Simulation summary

Within PBEsol+DMFT, a neutral interstitial F atom in LiMnBO₃ (space group P-6, hexagonal) (36-atom host supercell) (remark: not the ground state) is found to have a largest lasting moment of a d shell in the paramagnet of 4.872 μB and a largest instantaneous moment of a d shell of 4.885 μB. a FeCoPd₄(110) slab (space group P4/mmm, tetragonal) (7.6 Å thick layer) was studied in GAM, where its net magnetic moment equals 1.12 μB/atom. Hf incorporated on the Ta sublattice in TaAu₅ (space group Amm2, orthorhombic) (1 of 6 replaced) was studied in r2SCAN+SOC, where its density of states within about 0.4 eV of the Fermi level equals 0.487 states/eV per atom. The (10-10) surface of CoAl6Ge2 (space group P-62m) (17.2 Å film) was studied in DFT-r2SCAN, where its density of states within about 0.2 eV of the Fermi level equals 0.264 states/eV per atom.